Formula, Symmetry, Case, Theory, Remark, E_surf [J/m²]
(001)-oriented HfIn6Zr5 surface, Immm, film 13.2 angstroms in thickness, MACE-MPA-0 (machine-learned potential), -, 1.18
Nb2V3Al, P63/mmc, "(10-10) surface, 4.2 Å film", PET-MAD-S 1.6 (machine-learned potential), -, 2.69
(10-10)-oriented GeTe2Y3 surface, P-3m1, film 11.0 angstroms in thickness, r2SCAN+SOC, doubtful: it includes the strain energy of another functional's geometry, 1.11
Mg2Pd3Sb, P-3m1, "(10-10) surface, 7.8 Å film", r²SCAN, -, 1.06
CuAl4, I4/mmm, "(110) surface, 8.0 Å film", DFT-LDA, doubtful: it includes the strain energy of another functional's geometry, 1.19
(11-20)-oriented AlNSiTi surface, P6_3mc, film 7.1 angstroms in thickness, GGA-PBEsol, "doubtful: the cells may differ in a second way, such as a distortion that only some of them made, so their differences needn't come from the stated change", 0.96
CdHg3Te4, R3m, "(11-20) surface, 6.9 Å film", r²SCAN, -, 0.20
(0001)-oriented Cu3Ga3Pd surface, P6_3/m, film 8.3 angstroms in thickness, r²SCAN, -, 1.05